First-principles data

r²SCAN+rVV10 run on Ni at the coincidence interface of Mo(110) with two sheets of graphene, one solute per 1.12 nm² of interface, 16:22 surface-cell match, rotation angle 6.2°, graphene under -0.1% and -2.6% in-plane strain (remark: not checked against measurements; an idealized interface, with no sites tried inside the graphene) finished: free-surface segregation energy from a substitutional site in bulk Mo (negative if bound) (solute on the Mo fracture surface) = -0.85 eV
r2SCAN run on Zn segregant at the coincidence interface between Mo(110) and β-Si3N4(0001), area per solute 1.05 nm², supercell with 15:2 surface cells, rotation angle 19.5°, in-plane strains in Si3N4 of 3.6% and 1.5% (remark: not checked against measurements; an idealized interface, with no sites tried inside the Si3N4; the fracture surfaces are metastable) finished: free-surface segregation energy from a substitutional site in bulk Mo (negative if bound) (solute on the Mo fracture surface) = -1.00 eV
r2SCAN run on bromine at the [1-10] tilt Σ3 (112) symmetric coincidence-site-lattice grain boundary in BCC Mo, solute coverage of one atom per 0.73 nm² (remark: not checked against measurements) finished: free-surface segregation energy from a substitutional site in bulk Mo (negative if bound) (solute at its most stable site on either fracture surface) = -6.69 eV